Computed values

According to PW91, a 2D sheet of MoNbS<sub>4</sub> has a DOS within ~0.2 eV of E<sub>F</sub> of 0.487 states/eV per atom. According to GGA-PBEsol, SnSiGe2 (I-42d) (-3% biaxial strain in the (001) plane) has a unit-cell parameter a of 5.649 Å, a c-axis lattice parameter of 11.85 Å, a theoretical density of 5.133 g/cc, an average nearest-neighbor distance ⟨d<sub>NN</sub>⟩ of 2.436 Å, a minimum first-shell coordination distance d<sub>min</sub> of Sn of 2.602 Å and a largest Sn–ligand distance in the first coordination shell of 2.602 Å. According to GGA-PBEsol, PbMg2SeTe2 (Imm2) (remark: doubtful) has an electron effective mass m* of 0.52 mₑ. According to GFN1-xTB (tight binding), ordered W<sub>0.25</sub>Mo<sub>0.75</sub>S<sub>2</sub> (Imm2) (under biaxial strain of +3% in the (010) plane, other dimensions fixed) has a direction-averaged hole mass m<sub>h</sub> (harmonic mean) of 1.204 mₑ. At the GGA-PBE level, CdMoTa<sub>2</sub> (Fm-3m) shows a heat of formation of 0.29 eV/atom. According to r2SCAN+D3(BJ), PCl<sub>3</sub> (R-3) (under 1 GPa pressure) has a unit-cell parameter a of 5.958 Å, a theoretical density of 2.179 g/cc, an average nearest-neighbor distance ⟨d<sub>NN</sub>⟩ of 2.052 Å and a mean bond length between the P site and its 3 nearest neighbours of 2.052 Å. According to PET-OMAD-S (machine-learned potential), CdBi<sub>2</sub>S<sub>4</sub> (I-42d) has an average volume per atom of 25.7 Å^3/atom. At the GGA-PBEsol level, ordered Sc<sub>0.25</sub>Ga<sub>0.5</sub>Al<sub>0.25</sub>N (Cmmm) (lattice parameters set to ScIn<sub>2</sub>AlN<sub>4</sub> values) (remark: doubtful) shows a DOS within ~0.2 eV of E<sub>F</sub> of 0.046 states/eV per atom.